DFT results

r²SCAN run on BaCuSi₂P₃ [P2₁/m, no. 11] finished: n(Ba 5p) per atom summed over filled states = 6.0, barycentre of the filled part of the Ba 5p band referenced to the valence band edge Ev = -13.71 eV, n(Cu 3d) per atom summed over filled states = 9.8, barycentre of the filled part of the Cu 3d band referenced to the valence band edge Ev = -2.67 eV, n(Si 3p) per atom summed over filled states = 2.5, n(P 3p) per atom summed over filled states = 4.1
r²SCAN run on Ba3Ag2Ga9 [Immm] finished: n(Ba 5p) per atom summed over filled states = 5.9, DOS-weighted average of E − EF over occupied Ba 5p states = -13.39 eV, n(Ag 4d) per atom summed over filled states = 9.8, DOS-weighted average of E − EF over occupied Ag 4d states = -4.85 eV, n(Ga 4s) per atom summed over filled states = 1.2, DOS-weighted average of E − EF over occupied Ga 4s states = -6.03 eV